Simulation summary

Q: What does r2SCAN give for tetragonal KMgP (P4/nmm)?
A: The mean atoms-in-molecules (AIM) basin volume for K is 23.0 Å^3, the mean atoms-in-molecules (AIM) basin volume for Mg is 6.6 Å^3 and the mean atoms-in-molecules (AIM) basin volume for P is 45.3 Å^3.

Q: What does r2SCAN give for orthorhombic La3Ni (Pnma)?
A: The net magnetic moment μ is 0.09 Bohr magnetons per atom.

Task: estimate the r2SCAN result for orthorhombic Rh6In5Al (Cmmm).
Answer: average volume per atom 15.9 Å³/atom

Task: estimate the r2SCAN result for tetragonal Cu5Au2Ge (I4/mmm).
Answer: C_abs/V of a small sphere in water (400–700 nm) 23 μm²/μm³ and C_abs/V of a small sphere in water (700–1350 nm) 3.3 μm²/μm³

Task: estimate the r2SCAN result for AgSCN (C2/c).
Answer: Ag 4d electron count per atom (filled states) 9.8, centre of gravity of the occupied Ag 4d states with respect to the top of the valence band -3.13 eV, C 2p electron count per atom (filled states) 2.1, centre of gravity of the occupied C 2p states with respect to the top of the valence band -4.94 eV, N 2p electron count per atom (filled states) 3.7 and centre of gravity of the occupied N 2p states with respect to the top of the valence band -4.53 eV

Task: estimate the r2SCAN result for tetragonal La2AgIn8 (P4/mmm).
Answer: real relative permittivity (n² − k²) at 633 nm -18 and imaginary permittivity ε″ at 633 nm 24

Task: estimate the r2SCAN result for tetragonal Pt7GaGe2 (I4/mmm).
Answer: mean atoms-in-molecules (AIM) basin volume for Pt 18.1 Å^3, mean atoms-in-molecules (AIM) basin volume for Ga 10.5 Å^3 and mean atoms-in-molecules (AIM) basin volume for Ge 10.8 Å^3

Task: estimate the r²SCAN+rVV10 result for triclinic C10H5ClO3 (P-1).
Answer: theoretical band gap 2.55 eV